First-principles data

Within HSE06, Al4N3P (Pm) is found to have a shortest distance from Al to its first shell of neighbours of 1.852 Å and a longest distance from Al to its first shell of neighbours of 2.021 Å.